Calculated properties

- (100)-oriented ZrTi3Nb3 surface (P21/m, No. 11), d_slab = 13.3 Å: PBEsol DOS near EF (about ±0.2 eV) 1.347 states/eV per atom